{"formula": "Rb2Po5", "sg": "C2/m, monoclinic", "xc": "r2SCAN+rVV10", "main component Vzz of the EFG tensor at Rb [×10²¹ V/m²]": -1.64, "EFG asymmetry parameter η at the Rb site": 0.09, "absolute value of the nuclear quadrupole coupling constant of rubidium [MHz]": 5.28, "highest-frequency Rb NQR line [MHz]": 2.65}
{"formula": "Zn3InGa2", "sg": "C2/m, monoclinic", "xc": "DFT-r2SCAN", "L* (CIELAB colour)": 93, "a* value": 0.00, "CIELAB b* (+ yellow, − blue)": -1, "chroma (C*ab)": 1}